Calculated properties

Cu2PdZn5 (space group I4/mmm, No. 139)
functional: DFT-r2SCAN
electronic DOS at the Fermi energy: 0.26 per eV per atom

AlGa2LaZn (space group I-4m2, No. 119)
functional: DFT-r2SCAN
electronic DOS at the Fermi energy: 0.29 per eV per atom

Mg2PdAu (space group Fm-3m)
functional: DFT-r2SCAN
electronic DOS at the Fermi energy: 0.30 per eV per atom

Mg2Ni9V (space group P4/mmm, No. 123)
functional: DFT-r2SCAN
electronic DOS at the Fermi energy: 0.52 per eV per atom

IrSi3Tb (space group I4mm, No. 107)
functional: DFT-r2SCAN
electronic DOS at the Fermi energy: 0.25 per eV per atom

Pt5Ta4Zn (space group P4/mmm, No. 123)
functional: DFT-r2SCAN
electronic DOS at the Fermi energy: 0.37 per eV per atom

GaIr2 (space group Cmc2_1, No. 36)
functional: DFT-r2SCAN
electronic DOS at the Fermi energy: 0.79 per eV per atom

Rh2Zn3 (space group P4/m, No. 83)
functional: DFT-r2SCAN
electronic DOS at the Fermi energy: 0.22 per eV per atom

Ga3NiY2 (space group Cm, No. 8)
functional: DFT-r2SCAN
electronic DOS at the Fermi energy: 0.39 per eV per atom

Y2MnNi3As4 (space group P-4m2)
functional: DFT-r2SCAN
electronic DOS at the Fermi energy: 0.37 per eV per atom

FeHfIrSc (space group F-43m, No. 216)
functional: DFT-r2SCAN
electronic DOS at the Fermi energy: 0.30 per eV per atom

Si4VW (space group C2/m, No. 12)
functional: DFT-r2SCAN
electronic DOS at the Fermi energy: 0.31 per eV per atom